First-principles data

compound  symmetry  functional  crystal density [g/cm3]
LiVO5P  P1, No. 1  r²SCAN+U  3.32